At the r2SCAN+rVV10 level, one N2 molecule in Si28B6P4O75 model of BPSG with three B and two P for every 14 Si (at one cell's bottleneck, in a ring of 5 Si, 2 B and 7 O atoms, centred 1.97 Å from the nearest atom of the undisturbed glass, closest contact N to B 2.59 Å, at the transition state) (remark: the glass is a bond-switching model) shows a highest harmonic frequency of the guest (host atoms fixed) of 2480 cm-1, a 2nd largest harmonic wavenumber of the guest species with the host immobilized of 280 cm-1, a 3rd highest guest harmonic frequency in the frozen-host approximation of 210 cm-1, a guest harm. vib. freq. (4th highest, glass fixed) of 180 cm-1 and a guest harm. vib. freq. (5th highest, glass fixed) of 140 cm-1. According to HSE06 on r2SCAN geometries, an O atom (bonded to 3 In and 1 Ga; 3.62 Å from the defect) at an O vacancy holding two H (charge +2; as one H on metal and a hydroxyl; the missing O was bonded to 2 In and 1 Ga; nearest metals Ga at 1.9 Å, In at 2.3 Å, In at 2.3 Å, Ga at 3.6 Å and In at 3.7 Å) in amorphous In-Ga oxide (In:Ga = 1:1) (remark: such values missed their lab check; a learned potential made the glass) has a C_Q(¹⁷O) of 2.39 MHz. According to HSE06, the Σ17 (410)[001] symmetric tilt grain boundary in diamond-cubic Si (remark: from thin grains and few k-points, so it can be tenths of an eV off) has a calculated band gap of 1.52 eV, a topmost occupied level with respect to the bulk VBM of -0.18 eV and a lowest unoccupied level with respect to the bulk conduction band bottom of 0.20 eV. According to transition-state theory on HSE06-D3(BJ)//r2SCAN+rVV10, the reaction O-[C3H9Si]* + Ru(EtCp)2 → O-Ru(EtCp)* + [C3H9Si]EtCp (Ru(EtCp)2 = bis(ethylcyclopentadienyl)ruthenium) at a full inhibitor layer of hexamethyldisilazane (bound by SiMe3(NHSiMe3) + H* → SiC3H9* + SiC3H11N; 2.8 per nm²), less one molecule per cell, on a-SiO2 (4.1 OH/nm²) (1.45 nm² cell, gas at 10 Pa) (remark: not checked against measurements; a higher saddle may lie on the way; from a constrained structure, not a true saddle; one patch of a glass that a learned potential made; the slab has a lower form; with estimated vibrations) has a log10 of the forward rate constant from the adsorbed state (s⁻¹) at 250 °C of -28.7. At the r2SCAN level, polar orthorhombic HfO2 whose cation sites are 6.25% La and 3.12% Ce, with 1.56% of the O sites vacant to compensate (stress-free, one quasi-random Hf29La2CeO63 cell, single domain, axis 1 the long one and 3 along the polarization as counted from fluorite) (remark: not checked against measurements) shows a piezoelectric strain constant d33 of -2.1 pm/V, a piezoelectric strain constant d31 of -3.7 pm/V, a piezoelectric strain constant d32 of -1.8 pm/V, a piezoelectric strain constant d15 of -4.1 pm/V, a piezoelectric strain constant d24 of 6.7 pm/V and an effective piezoelectric coefficient d33,f of a clamped film along c of -3.77 pm/V. According to rev-vdW-DF2, chlorine-assisted abstraction N2H4* + Cl* → NH2NH* + HCl* on Ru(0001) precovered with 6.9 Cl per nm² (1.02 nm² cell) (remark: this method missed its lab check on clean surfaces' barriers; the barrier may be too high, as the path starts above the reactants' lowest state) has a reaction barrier referenced to the separately adsorbed reactants of 1.51 eV. According to HSE06-D3(BJ)//r2SCAN+rVV10, the reaction Ru(cymene)(chd) → Ru(cymene)* + chd (Ru(cymene)(chd) = (1,3-cyclohexadiene)(p-cymene)ruthenium) on a-Al2O3 (7.2 OH/nm²) (1.11 nm² cell) (remark: r2SCAN+rVV10 missed its lab check on barriers; a lower path may exist; crowded by its periodic images; one patch of a glass that a learned potential made; the products lie above the transition state; the saddle may be that of another motion; the slab has a lower form) has an E_TS relative to the separated reactants of 0.10 eV. At the RPBE on r2SCAN+rVV10 geometries level, Re adatom on porous free-standing graphene lacking one six-atom ring, with 6 in-plane O atoms taking the place of the rim atoms (remark: not checked against measurements) shows a trans-sheet penetration energy barrier measured from the as-landed position of 0.87 eV.